According to PBEsol, Cd2Mg3S3Se2 (Imm2) (+1.6% biaxial strain in the (010) plane, other dimensions held) has a calculated bandgap of 1.71 eV.

According to OFR2, InPd₂Pt₆ (#44) has a density of states N(E) averaged over approximately EF ± 0.2 eV of 1.040 states/eV per atom.